DFT results

With r2SCAN, we obtain for trigonal Zn<sub>5</sub>HgS<sub>3</sub>Se<sub>3</sub> (No. 156) (remark: without LO-TO splitting) a highest zone-center phonon frequency of 330 cm-1.
Calculations on tetragonal TaKAs<sub>2</sub> (No. 122) ((001) in-plane biaxial strain of +0.8%) with PBEsol (remark: without LO-TO splitting) yield a highest zone-center phonon frequency of 295 cm-1.
With PET-MAD-S 1.6 (machine-learned potential), we obtain for KLi5H4At2 (C222) (remark: without LO-TO splitting) a highest zone-center phonon frequency of 926 cm-1.
Calculations on WRuAl2 (I4/mmm) with MACE-MPA-0 (machine-learned potential) (remark: without LO-TO splitting) yield a highest zone-center phonon frequency of 343 cm-1.
With HSE06, we obtain for trigonal RuPbTeO<sub>6</sub> (No. 149) (+2% equibiaxial strain in (0001), other strain components zero) (remark: without LO-TO splitting) a highest zone-center phonon frequency of 663 cm-1.
Calculations on tetragonal B<sub>3</sub>N<sub>2</sub>P (No. 119) (at 3 GPa) with PET-MAD-S 1.6 (machine-learned potential) (remark: without LO-TO splitting) yield a highest zone-center phonon frequency of 1062 cm-1.
With rVV10, we obtain for AlSCl (P3m1) (remark: without LO-TO splitting) a highest zone-center phonon frequency of 554 cm-1.
Calculations on SnC (P42/mnm) (+1% uniaxial strain along [001], other dimensions held) with r2SCAN (remark: without LO-TO splitting) yield a highest zone-center phonon frequency of 684 cm-1.
With PBEsol, we obtain for ZnGa2PbN4 (Pmm2) (remark: without LO-TO splitting) a highest zone-center phonon frequency of 643 cm-1.
Calculations on BaPdBiO6 (P312) (fixed BaPdSbO6 cell) with SevenNet-0 (machine-learned potential) (remark: without LO-TO splitting) yield a highest zone-center phonon frequency of 592 cm-1.
With PBEsol, we obtain for tetragonal Sb<sub>2</sub>Al<sub>3</sub>P<sub>5</sub> (No. 119) (at 3 GPa) (remark: without LO-TO splitting) a highest zone-center phonon frequency of 469 cm-1.
Calculations on trigonal CMo<sub>2</sub> (No. 164) with PBEsol (remark: without LO-TO splitting) yield a highest zone-center phonon frequency of 624 cm-1.
With r2SCAN, we obtain for VTiSi2C4 (P3m1) (on the lattice of WTiSi2C4) (remark: without LO-TO splitting) a highest zone-center phonon frequency of 803 cm-1.
Calculations on tetragonal BiY<sub>2</sub>O<sub>2</sub> (No. 139) ((100) in-plane biaxial strain of -1.2%) with PBEsol (remark: without LO-TO splitting) yield a highest zone-center phonon frequency of 540 cm-1.
With HSE06, we obtain for hexagonal Hf<sub>2</sub>SiO (No. 194) ((0001) in-plane biaxial strain of +1%) (remark: without LO-TO splitting) a highest zone-center phonon frequency of 456 cm-1.
Calculations on orthorhombic VHf<sub>3</sub>N<sub>4</sub> (No. 47) with PBEsol (remark: without LO-TO splitting) yield a highest zone-center phonon frequency of 594 cm-1.
With PBEsol, we obtain for tetragonal Ir<sub>2</sub>ZrCa (No. 123) ((001) in-plane biaxial strain of -4.5%) (remark: without LO-TO splitting) a highest zone-center phonon frequency of 251 cm-1.
With rVV10, we obtain for trigonal Pt<sub>3</sub>S<sub>2</sub>Se<sub>4</sub> (No. 156) (with the lattice vectors of Sn<sub>3</sub>S<sub>2</sub>Se<sub>4</sub>) (remark: without LO-TO splitting) a highest zone-center phonon frequency of 275 cm-1.
With PBEsol, we obtain for W5VN6 (P-6m2) (remark: without LO-TO splitting) a highest zone-center phonon frequency of 586 cm-1.
With PBEsol, we obtain for tetragonal BiZnTi (No. 139) ([110], [001] shear strain component = +1.8%) (remark: without LO-TO splitting) a highest zone-center phonon frequency of 262 cm-1.
With SevenNet-l3i5 (machine-learned potential), we obtain for hexagonal Ni<sub>2</sub>Cr (No. 194) (remark: without LO-TO splitting) a highest zone-center phonon frequency of 343 cm-1.
With HSE06, we obtain for ZrAl3-type Pd3In (I4/mmm) (+2% biaxial strain in the (100) plane, other dimensions held) (remark: without LO-TO splitting) a highest zone-center phonon frequency of 180 cm-1.
With rVV10, we obtain for PbO (Pnma) (-3% biaxial strain in the (100) plane, other dimensions held) (remark: without LO-TO splitting) a highest zone-center phonon frequency of 473 cm-1.
With Stillinger-Weber (force field), we obtain for trigonal Zn<sub>3</sub>Cd<sub>3</sub>S<sub>2</sub>Se<sub>4</sub> (No. 156) (under uniaxial strain of +1.6% in the [1-100] direction, other dimensions fixed) (remark: without LO-TO splitting) a highest zone-center phonon frequency of 413 cm-1.
Calculations on tetragonal CrTi<sub>2</sub>Mg (No. 123) with HSE06 (remark: without LO-TO splitting) yield a highest zone-center phonon frequency of 348 cm-1.
With rev-vdW-DF2, we obtain for tetragonal NaHSe (No. 107) (remark: without LO-TO splitting) a highest zone-center phonon frequency of 2308 cm-1.
With r2SCAN, we obtain for orthorhombic V<sub>2</sub>K<sub>2</sub>Br<sub>5</sub>Cl (No. 38) (remark: not the ground state; without LO-TO splitting) a highest zone-center phonon frequency of 298 cm-1.
Calculations on monoclinic GaSbO<sub>4</sub> (No. 12) (with the lattice vectors of ScSbO<sub>4</sub>) with r2SCAN (remark: without LO-TO splitting) yield a highest zone-center phonon frequency of 819 cm-1.
Calculations on hexagonal ZnBaBO<sub>3</sub>F (No. 174) with r2SCAN+D3(BJ)-ATM (remark: without LO-TO splitting) yield a highest zone-center phonon frequency of 1257 cm-1.
Calculations on tetragonal AlPS<sub>4</sub> (No. 82) with PET-OMat-S (machine-learned potential) (remark: without LO-TO splitting) yield a highest zone-center phonon frequency of 524 cm-1.
With PET-OMAD-S (machine-learned potential), we obtain for hexagonal BiBa (No. 187) (remark: without LO-TO splitting) a highest zone-center phonon frequency of 97 cm-1.
With r2SCAN, we obtain for cubic AlPt<sub>3</sub> (uniaxial [111] strain of -0.75%) (remark: without LO-TO splitting) a highest zone-center phonon frequency of 218 cm-1.